When the F_O defect (site 4 of 4) in ordered Mg0.75Zn0.25O (Pmm2) (on 1 of 16 sublattice sites) is calculated with PW91 (remark: doubtful: it includes the strain energy of another functional's geometry), the substitution energy is 0.49 eV.

When a sheet of MoS2 (in-plane strain εxx = εyy = -2.4%) is calculated with GGA-PBE, the ionization potential is 5.84 eV.

We ran PET-OMat-S (machine-learned potential) on a sheet of 2H-Te2W (P6_3/mmc) (1L nanosheet) (remark: doubtful: it includes the strain energy of another functional's geometry) and found that its formation energy is -0.08 eV per atom.

We ran r²SCAN on the V_La^{0} defect in LaTh3Zn2 (Fmm2) (24-site supercell) and found that its density of states within about 0.4 eV of the Fermi level is 1.147 states/eV per atom.

When the As2K4Zn(11-20) surface (R-3m) (8.5 Å thick film) is calculated with GGA-PBEsol, the ionization potential is 2.89 eV.

When InGaAs2 (C2) is calculated with GGA-PBE, the shortest distance between two atoms is 2.503 Å.

When the Li_i^{0} defect in AsLiSe2 (C2/m) (pure-element reservoirs, 32-atom supercell) is calculated with r2SCAN+rVV10, the formation energy is -1.22 eV.

When Hf2Zr3NbN6 (P2/m) is calculated with r²SCAN, the lattice constant a is 5.586 Å, the lattice constant b is 3.204 Å and the lattice constant c is 7.830 Å.

We ran GGA-PBEsol on the V_Si^{0} defect in In2O7Si2 (C2/m) (pure-element reservoirs, 33-atom supercell) and found that its formation energy is 15.54 eV.

When a sheet of Bi2Sb4Se9 is calculated with GGA-PBE (remark: doubtful: it includes the strain energy of another functional's geometry), the formation energy is -0.30 eV per atom.

When InGa2Al2P5 (Pm) is calculated with PBE+D3(BJ) (remark: doubtful), the mean electron effective mass is 0.36 electron masses.

We ran GGA-PBE on the β-Sn(110) surface (10.5 Å thick film) and found that its density of states within about 0.2 eV of the Fermi level is 0.551 states/eV per atom.

When the N_O defect (site 1 of 2) in Mg2O4Si (P-3m1) (on 1 of 24 sublattice sites) is calculated with GGA-PBE (remark: doubtful: it includes the strain energy of another functional's geometry), the substitution energy is 5.69 eV.

We ran PBE+D3(BJ) on a sheet of Nb2S6Sn (C2/m) (1L nanosheet) and found that its density of states within about 0.2 eV of the Fermi level is 0.237 states/eV per atom.

When the Mo(001) surface (7.8 Å thick film) is calculated with DFT-LDA, the density of states within about 0.2 eV of the Fermi level is 1.381 states/eV per atom.

When CdCoCl4 (C2/m) is calculated with rev-vdW-DF2, the mean spacing of the layers is 5.685 Å.

We ran GGA-PBE on the V_Pb^{0} defect (site 2 of 2) in ordered PbZr0.5Ti0.5O3 (P4mm) (30-site supercell) and found that its mean outward shift of the defect site's first shell of neighbours is 0.066 Å and its largest shift of a host atom is 0.469 Å.

We ran BLYP on the P_Ge defect (site 2 of 5) in ordered Sn0.2Si0.3Ge0.5 (Cm) (on 1 of 15 sublattice sites) (remark: doubtful: it includes the strain energy of another functional's geometry) and found that its substitution energy is 0.42 eV.

We ran GGA-PBE on ordered Ga0.5Al0.5P (Pmc2_1) and found that its lattice constant a is 3.885 Å, its lattice constant b is 6.723 Å and its lattice constant c is 6.390 Å.

When the ullmannite NiSSb(001) surface (5.9 Å thick film) is calculated with GGA-PBE, the work function is 4.46 eV.

We ran RPBE on the D019 SnTi3(0001) surface (4.7 Å thick film) and found that its density of states within about 0.2 eV of the Fermi level is 1.970 states/eV per atom.

We ran DFT-LDA on a sheet of ordered TiNCl0.5Br0.5 (R3m) (3 monolayers) and found that its cleavage energy is 0.24 J/m².

When a sheet of ordered Cd0.5Zn0.5Cl2 (C2/m) (1L nanosheet) is calculated with optB88-vdW, the electron affinity is 4.07 eV.

We ran GGA-PBEsol on the AlO3Sc(11-20) surface (R3c) (5.1 Å thick film) and found that its ionization potential is 6.49 eV.